DFT (r2SCAN) gives BaCs2S4Sn2(010) surface [C2/m] (film thickness 6.2 Å) an E_surf of 0.34 J m⁻².

DFT (PBEsol) gives Ba2IrO4 [I4/mmm] a formation energy per atom of -1.96 eV atom⁻¹.